Task: estimate the DFT (PBEsol) result for a neutral missing Mo atom (site 1 of 3) in monoclinic WMoSi4 (No. 3) (36-atom supercell, referenced to the pure elements).
Answer: defect formation enthalpy ΔHf 3.0 eV

Task: estimate the PBE+D3(BJ) result for a two-dimensional crystal of rhombohedral Ti2N2ClBr (No. 160) (2-layer slab).
Answer: theoretical Eg^dir 0.924 eV

Task: estimate the DFT-LDA result for a neutral Ga vacancy in In2GaSb3 (P3m1) (under +2% of biaxial strain in the (0001) plane ({111} on the underlying cubic axes), 24-atom cell) (remark: doubtful).
Answer: N(E) within ~0.4 eV of EF 0.306 states/eV per atom

Q: What does rev-vdW-DF2 give for a two-dimensional crystal of monoclinic PtSSe (No. 11) (2-layer slab)?
A: The valence band maximum below the vacuum level is 5.2 eV.

Q: What does DFT (PBEsol) give for hexagonal Ru7B3 (No. 186)?
A: The N(E) within ~0.4 eV of EF is 0.859 states/eV per atom.

Task: estimate the PBE+D3(BJ) result for rock-salt SnAs (Fm-3m).
Answer: volume per atom 24 Å3/atom

Task: estimate the PW91 result for rhombohedral SbAs3 (No. 160).
Answer: enthalpy of formation 0.0 eV per atom

Q: What does DFT (PBE) give for N substituting for C (site 5 of 5) in Al4HfZrC5 (Cm) (1 in 15) (remark: doubtful)?
A: The substitution energy is -1.7 eV.